Crystal & Symmetry & System & Theory & Remark & Result \\
\hline
InSb (F-43m) with Ge on 6.25% of the In sites (9.0×10²⁰ cm⁻³) & - & periodic array of neutral dopants, at the undoped r2SCAN+rVV10 lattice, no spin-orbit coupling & LAK on r²SCAN geometries & not checked against measurements; its carriers are neither clearly free nor bound & shift of the valence band edge on doping (aligned at the host's cores) -0.059 eV; spectral weight kept by the valence band edge 98 %; share of the valence band edge on Ge 0.7 %; spin splitting of the valence band edge (minority minus majority) 0.006 eV \\
Si atom occupying an Ta site in amorphous TaB2 & - & averaged over the different sites & DFT (r2SCAN) & a learned potential made the glass & Bader charge of Si 1.15 e; Bader volume of Si 10.1 Å³; magnetic moment of Si 0 μB; distance from Si to its nearest atom 2.03 Å \\
Fd-3m Ge with [Be_Ge] = 1.4×10²¹ cm⁻³ (3.12% of lattice sites) & - & neutral dopants arranged periodically, fixed undoped r2SCAN cell, without spin-orbit interaction, Ec evaluated at L & HSE06 on r²SCAN geometries & not checked against measurements & shift of the valence band edge on doping (aligned at the host's cores) 0.260 eV; spectral weight kept by the valence band edge 97 %; share of the valence band edge on Be 3.1 %; shift of the conduction band edge on doping (aligned at the host's cores) 0.160 eV; spectral weight kept by the conduction band edge 95 %; share of the conduction band edge on Be 1.3 % \\
bare, unpassivated (001) surface of the monoclinic polymorph of HfO2 & - & surface O atom (bonded to 2 Hf, and to Si of the adsorbate; 0.1 Å above the adsorbate-free surface's top heavy atom) beside intact adsorbed Si2H6, θ = 0.95 nm⁻² & r²SCAN ΔSCF on r²SCAN+rVV10 geometries & its lab check passed, but had no case like this; the surface is metastable, as it has a lower form; at best metastable, as a reacted form is lower; a bond of the surface opens & core-level O 1s binding energy (from the vacuum level of the adsorbate-free surface, calibrated to one measured line) 536.63 eV; core-level O 1s binding-energy shift (relative to the substrate's own line) 0.58 eV; initial-state part of the O 1s shift (relative to the substrate's own line) 0.27 eV; final-state (screening) part of the O 1s shift (relative to the substrate's own line) 0.31 eV \\
wurtzite AlN & P63mc, #186 & Hf substitutional on Al next to the N self-interstitial, most stable geometry for each charge state & hybrid DFT (HSE06) & not checked against measurements & relaxation volume (charge +1, Fermi level at the valence band top) 17.4 Å³; relaxation volume (charge +1, Fermi level at the conduction band bottom) 24.4 Å³; slope of the formation energy with tensile biaxial strain in the (001) plane (charge +1, Fermi level at the valence band top) -368 meV/%; slope of the formation energy with tensile strain under uniaxial stress along [100] (charge +1, Fermi level at the valence band top, minimum over orientations) -170 meV/%; slope of the formation energy with tensile strain under uniaxial stress along [100] (charge +1, Fermi level at the valence band top, maximum over orientations) -71 meV/% \\
hydroxylated α-cristobalite SiO2(101) (single silanols, 4.9 OH/nm²) & - & reaction O-In(NMe2)2* + NH3 → O-In(NH2)(NMe2)* + HNMe2 (co-reactant's ligand exchange; following O-H* + In(NMe2)3 → O-In(NMe2)2* + HNMe2; the grafted In is bonded to one O and one OH of the surface), periodic cell with a 1.63 nm² cross section & HSE06-D3(BJ)//r²SCAN+rVV10 & r2SCAN+rVV10 missed its lab check on barriers; a barrierless path may exist; a higher saddle may lie on the way; a lower path may exist; the saddle covers only a later part of the step; the starting surface has a lower form & activation barrier (from the adsorbed state) 0.29 eV; transition-state energy (relative to the separated reactants) -0.52 eV \\
clean 4H-SiC (11-20) & - & O atom (in C2H3O2; bonded to C, and to Si of the surface; one of 2 alike) of reacted acetic acid (split into C2H3O2 (on C and Si) and H (on C)), θ = 0.93 nm⁻² & r²SCAN+rVV10 & other products may be lower & bond length O-C 1.43 Å; bond length O-Si (to the surface) 1.68 Å; height above the adsorbate-free surface's top heavy atom 1.1 Å \\
amorphous InGaZnO4 slab bearing 6.9 OH per square nanometer of surface & - & band of the bend of OH bonded to Ga (one mode per cell) at the reacting site after the step O-SiH2(NEt2)* + H2O → O-SiH2(OH)* + HNEt2 (earlier: SiH2(NEt2)2 binds at O-H and loses NEt2 as HNEt2), lateral cell size 1.2 nm² & DFT (PBEsol) & such values missed their lab check in r2SCAN+rVV10; one small patch, and a learned potential made the glass; the product may have lower forms & harmonic wavenumber 825 cm-1 \\